Simulation summary

formula  space group  functional  ρ_calc [g/cc]  E_hull (compound itself excluded from the hull) [meV/atom]  cohesive energy per atom [eV per atom]  DOS at E_F [per eV per atom]
FeNiPdPt  P42/mmc  DFT (r2SCAN)  12.90  17  4.99  0.59